Calculations on O interstitial in amorphous InGaZnO4 (peroxo site, q = 0 geometry: d(O–Ga) = 1.91 Å, d(O–In) = 2.13 Å, d(O′–In) = 2.19 and 2.33 Å) with HISS (remark: a learned potential made the glass; not checked against measurements, and a related check on crystals missed; a single hole may be bound too weakly; one site in one model; includes a lasting rearrangement of the glass) yield a (−/2−) thermodynamic transition level below the conduction band edge of 1.84 eV and a (−/2−) thermodynamic transition level above the valence band edge of 1.62 eV.